Calculated properties

Within HSE06-D3(BJ)//r²SCAN+rVV10, bis(diethylamino)silane adsorbed on a full inhibitor layer of (dimethylamino)trimethylsilane (bound by SiMe3(NMe2) + H* → SiC3H9* + C2H7N; 0.7 per nm²) on amorphous SiO2 with a methylated surface, used as a model of SiOCH, having 2.8 Si-CH3 and 1.4 OH per square nanometer (slab cell with a surface area of 1.45 nm²) (remark: not checked against measurements; one patch of a glass that a learned potential made; the slab may have a lower form) is found to have a molecular adsorption energy (negative if bound) of -0.87 eV.

the gas-phase reaction CdBr → Cd + Br was studied in CCSD(T)//PBE0-D3(BJ), where its ΔH_diss(298 K) of the bond equals 133.0 kJ/mol.

A Zn atom (bonded to 5 O; to 4 O without the defect; 2.38 Å from the defect) at interstitial H (charge -1; as a hydroxyl; nearest metals In at 2.2 Å, Zn at 2.4 Å, Zn at 2.5 Å, In at 2.5 Å and In at 2.9 Å) in amorphous In-Ga-Zn oxide (In:Ga:Zn = 5:1:6) was studied in r2SCAN (remark: not checked against measurements; a learned potential made the glass; metals trap two of the electrons, and in HSE06 such forms are almost never as stable as charge +1; includes a lasting rearrangement of the glass; without the cell's charged background, about 0.2 eV higher per unit of positive charge; with the core hole its sign may differ), where its Zn 1s BE shift (initial state only) vs. mean Zn BE of the defect-free film equals 0.15 eV and its Zn 1s binding energy shift without final-state effects, relative to the same atom in the absence of the defect equals 0.16 eV.

a free-standing (011) film of 8 cation layers cut from polar orthorhombic (Pca21) HfO2 (polar axis c, with 4 H2O taken up on each face and 1 × (H⁺ taken off on the positive face and H⁺ added on the negative face) per 37 Å² cell) was studied in one-shot HSE06 on r²SCAN+rVV10 orbitals and geometries (remark: not checked against measurements; some molecules are loosely bound and turn easily; sensitive to the arrangement of H; the k-mesh can miss a band edge), where its E_vac − E_CBM(bulk) at the positive polar face equals 1.60 eV and its electron affinity χ of the negatively poled surface, referenced to the bulk conduction band minimum equals 0.02 eV.

Within optB88-vdW//rev-vdW-DF2, the reaction AlH(EtCp)* → AlH* + (EtCp)* on Al-terminated RuAl(100) (remark: this method puts whole depositions too far uphill) is found to have a ΔE_rxn (species adsorbed separately) of -0.08 eV.

O on C's site in C [Fd-3m] (charge -1, spin 1/2, about Cs symmetry, nucleus: C with 3 C at 1.46 to 1.48 Å, 2.94 Å from the atom with the most spin) was studied in HSE06, where its A_iso(¹³C) equals 74.0 MHz, its axial component b of the carbon-13 hyperfine tensor (A∥ = a + 2b) equals 22.9 MHz, its spin-up minus spin-down electron count in the atom's Voronoi cell equals 0.190 electrons, its s-projected spin magnetization within the atom's PAW sphere equals 0.014 electrons and its atomic p spin population ρp (PAW sphere) equals 0.123 electrons.

The reaction O-H* + B2H6 → O-BH2* + BH3* + H2 (with further changes of bonds) on amorphous Si2N2O with 1.7 NH2, 3.4 OH and 3.4 NH per nm² (1.18 nm² cell) was studied in ωB97M-V//r²SCAN+rVV10 (remark: not checked against measurements; its edge-sharing tetrahedra may be unusually reactive; one patch of a glass that a learned potential made; other bonds change too; the slab has a lower form), where its overall energy change of reaction from isolated reactants to isolated products equals -0.46 eV.

Within r²SCAN+rVV10, tricarbonyl(trimethylenemethane)ruthenium adsorbed on a full inhibitor layer of aniline (bound by aniline → C6H6N* + ½ H2; 2.0 per nm²) on bare tungsten(110) (slab cell with a surface area of 1.48 nm²) (remark: the adsorbed molecule has taken so much charge that it has all but reacted) is found to have a shortest C–W distance between the molecule and the surface (C in the molecule, W in the surface) of 2.14 angstrom, a Ru height of the precursor above the pristine layer's top heavy atom of 0.0 angstrom and a total Bader charge of the adsorbed molecule of -3.40 e.

the extrinsic stacking fault on (1 1 1) with displacement vector 1/6[1 1 -2] on each of two planes in fcc Ir was studied in r2SCAN, where its largest void radius, taken to atomic centers with no atomic radius subtracted equals 1.93 angstrom.

Within RPBE-D3//r²SCAN+rVV10, MoO2Cl2 on the Si(100)-(2×1):H surface, one H on every dimer atom (coverage 0.85 × 10¹⁴ cm⁻², molecular state) (remark: not checked against measurements; at best metastable, as a reacted form is lower in r2SCAN+rVV10) is found to have an adsorption energy E_ads (negative = exothermic) of -0.44 eV.

Within LDA, Y-doped tetragonal (P42/nmc) HfO2 with Y on 18.8% of cation sites and compensating vacancies on 4.69% of O sites (0 GPa, Hf26Y6O61 quasirandom supercell, single configuration) (remark: the tetragonal cell is distorted, and is tetragonal only on average; nearer to cubic than to tetragonal) is found to have a min(apc, bpc, cpc) of 5.056 angstrom, an intermediate pseudocubic lattice parameter of 5.069 angstrom and a longest pseudocubic lattice parameter of 5.082 angstrom.

Within ωB97M-V/SMD//B3LYP-D4, the intermediate in the aqueous cleavage of the Si-H bond of Si(SiH3)(OH)2-H (a cluster model of silicon) by HF (3 further explicit waters, etchant at 1 mol/L, associative path; at this point: adduct) is found to have a Wiberg bond index of the Si–H bond to the leaving group of 0.85, an IAO atomic charge at the Si centre of 1.28 e, an intrinsic atomic orbital (IAO) charge of the departing hydrogen of -0.23 e and a Wiberg index of the Si–F bond just formed of 0.42.